At the HISS level, an S vacancy with added Cl near the interface of amorphous SiO2 on monolayer MoS2 (distance to interface 1 = 1.5 Å, in 1L-MoS2) (remark: one site in one model; not checked against measurements) shows a binding energy (positive if bound) relative to a free Cl atom (charge +1 before and after) of 4.56 eV, a binding energy (positive if bound) relative to a free Cl atom (charge 0 before and after) of 3.26 eV, a binding energy (positive if bound) relative to a free Cl atom (Fermi level at the VBM of monolayer MoS2) of 4.51 eV and a binding energy (positive if bound) relative to a free Cl atom (Fermi level at mid-gap of monolayer MoS2) of 3.44 eV.
According to HSE06+D3(BJ), an O vacancy with added Cl near the interface of amorphous HfO2 on monolayer WS2 (1.1 Å into the amorphous HfO2 from interface 1) (remark: one site in one model; not checked against measurements) has a binding energy (positive if bound) relative to a free Cl atom (charge +1 before and after) of 5.19 eV.